DFT results

Crystal & Symmetry & System & Functional & Calculated electronic band gap [eV] \\
\hline
Li$_{2}$PtSb & #216 & - & HSE06 & 0.00 \\
Ca$_{2}$CuZn & #160 & - & rVV10 & 0.00 \\
CdPbS2 & P4/mmm & - & PBEsol & 0.00 \\
Cu$_{2}$CdVS$_{2}$Se$_{2}$ & #42 & - & PBEsol+SOC & 0.00 \\
TaTiSi4 & Amm2 & - & HSE06 & 0.00 \\
RuNiSn4 & R-3m & - & BEEF-vdW & 0.00 \\
ScRbO$_{2}$ & #166 & - & WC & 3.23 \\
Sc2InGaN4 & R3m & +2.4% uniaxial strain along [0001] & HSE06 & 1.97 \\